AlBN2 (Pm), +1.2% biaxial strain in the (100) plane by rev-vdW-DF2 -> E$_{strain}$ 2.274 meV atom⁻¹, mean biaxial stress (tension positive) 3.260 GPa
ordered Cs$_{0.5}$K$_{0.5}$AgO$_{2}$ (C2), -1% biaxial strain in the (001) plane by SevenNet-l3i5 (machine-learned potential) -> E$_{strain}$ 0.634 meV atom⁻¹, mean biaxial stress (tension positive) -0.439 GPa
Sc3InN4 (P4/mmm), +0.5% uniaxial strain along [001] by LDA -> E$_{strain}$ 0.259 meV atom⁻¹, uniaxial stress (tension positive) 1.529 GPa
orthorhombic SrZrO$_{3}$ (Pnma), +1% biaxial strain in the (001) plane by r²SCAN+D3(BJ)-ATM+SOC -> E$_{strain}$ 2.428 meV atom⁻¹, mean biaxial stress (tension positive) 2.791 GPa
KB$_{3}$S$_{5}$ (P1), -2.4% uniaxial strain along [010] by r²SCAN -> E$_{strain}$ 5.276 meV atom⁻¹, uniaxial stress (tension positive) -3.415 GPa
TiSi$_{2}$C$_{3}$ (P3m1), +1% biaxial strain in the (10-10) plane by rSCAN -> E$_{strain}$ 3.157 meV atom⁻¹, mean biaxial stress (tension positive) 4.548 GPa
ordered In$_{0.6}$Ga$_{0.4}$P$_{0.8}$Sb$_{0.2}$ (R3m), -0.8% biaxial strain in the (0001) plane by PET-OMAD-S (machine-learned potential) -> E$_{strain}$ 1.116 meV atom⁻¹, mean biaxial stress (tension positive) -0.937 GPa
In4BiSb3 (P-43m), +1.6% uniaxial strain along [001] by r²SCAN -> E$_{strain}$ 0.983 meV atom⁻¹, uniaxial stress (tension positive) 0.592 GPa